First-principles data

intermetallic Ti₂FeCo₃Ga₂ in Pn3̄m, #224 by r2SCAN => shear modulus 109 GPa, Young's modulus 267 GPa
ordered HgAl₂Ge₀.₅Si₀.₅As₄ in C2, #5 by r²SCAN+rVV10 => shear modulus 39 GPa, Young's modulus 100 GPa
potassium tantalum niobium sulfide (KTa₁₀Nb₄S₄) in P4/mmm, #123 by r2SCAN => shear modulus 35 GPa, Young's modulus 91 GPa
PbW2O8 in P213 by r2SCAN => shear modulus 27 GPa, Young's modulus 73 GPa